AgNaO2Xe [P-1] by DFT-r2SCAN => density 4.18 g/cm³, energy above competing phases 36 meV/atom, cohesive energy 2.55 eV/atom